Simulation summary

| Crystal | Space group | Functional | Result |
|---|---|---|---|
| triclinic C18H15AgN4O4 | P-1, no. 2 | r2SCAN+rVV10 shifted to the HSE06 gap | refractive index at long wavelengths 1.79; electronic permittivity 3.21; refractive index at 589 nm 1.83; birefringence at long wavelengths 0.325; birefringence at 589 nm 0.364; Abbe number 24 |
| trigonal Ba3CaPb2O6 | P-3m1, no. 164 | r2SCAN shifted to the HSE06 gap | refractive index at long wavelengths 2.11; electronic permittivity 4.44; refractive index at 589 nm 2.20; birefringence at long wavelengths 0.017; birefringence at 589 nm 0.003; Abbe number 16 |
| monoclinic (VO)2(SeO3)3 | P21/c, no. 14 | r2SCAN shifted to the HSE06 gap | refractive index at long wavelengths 2.09; electronic permittivity 4.36; refractive index at 589 nm 2.18; birefringence at long wavelengths 0.052; birefringence at 589 nm 0.064; Abbe number 15 |
| orthorhombic KSc2F7 | Cmmm, no. 65 | r2SCAN shifted to the HSE06 gap | refractive index at long wavelengths 1.48; electronic permittivity 2.20; refractive index at 589 nm 1.49; birefringence at long wavelengths 0.022; birefringence at 589 nm 0.023; Abbe number 82 |
| rhombohedral FrBiF6 | R-3, no. 148 | r2SCAN shifted to the HSE06 gap | refractive index at long wavelengths 1.54; electronic permittivity 2.37; refractive index at 589 nm 1.56; birefringence at long wavelengths 0.007; birefringence at 589 nm 0.006; Abbe number 44 |
| tetragonal K2CaI2Cl2 | I4/mmm, no. 139 | r2SCAN+rVV10 shifted to the HSE06 gap | refractive index at long wavelengths 1.74; electronic permittivity 3.02; refractive index at 589 nm 1.77; birefringence at long wavelengths 0.034; birefringence at 589 nm 0.039; Abbe number 29 |
| triclinic V2O3 | P-1, no. 2 | r2SCAN+U shifted to the HSE06 gap | refractive index at long wavelengths 2.34; electronic permittivity 5.46; refractive index at 589 nm 2.46; birefringence at long wavelengths 0.074; birefringence at 589 nm 0.119; onset of direct absorption at 1 per μm 2.63 eV |
| tetragonal Ba2ZnO2F2 | I4/mmm, no. 139 | r2SCAN shifted to the HSE06 gap | refractive index at long wavelengths 1.79; electronic permittivity 3.22; refractive index at 589 nm 1.82; birefringence at long wavelengths 0.001; birefringence at 589 nm 0.002; Abbe number 42 |
| orthorhombic KCuNiF6 | Ima2, no. 46 | r2SCAN+U shifted to the HSE06 gap | refractive index at long wavelengths 1.76; electronic permittivity 3.11; refractive index at 589 nm 2.14; birefringence at long wavelengths 0.031; birefringence at 589 nm 0.239; onset of direct absorption at 1 per μm 1.96 eV |
| tetragonal Cd4TeSeS2 | I-42m, no. 121 | r2SCAN+rVV10 shifted to the HSE06 gap | refractive index at long wavelengths 2.47; electronic permittivity 6.08; refractive index at 589 nm 2.67; birefringence at long wavelengths 0.007; birefringence at 589 nm 0.054; onset of direct absorption at 1 per μm 1.63 eV |
| NiO2 | P63mc | r2SCAN+U+rVV10 shifted to the HSE06 gap | refractive index at long wavelengths 2.97; electronic permittivity 8.84; refractive index at 589 nm 3.36; birefringence at long wavelengths 0.660; birefringence at 589 nm 0.812; onset of direct absorption at 1 per μm 2.78 eV |
| trigonal CsLiRuCl6 | P312, no. 149 | r2SCAN+rVV10 shifted to the HSE06 gap | refractive index at long wavelengths 1.88; electronic permittivity 3.55; refractive index at 589 nm 1.58; birefringence at long wavelengths 0.066; birefringence at 589 nm 0.482; onset of direct absorption at 1 per μm 1.82 eV |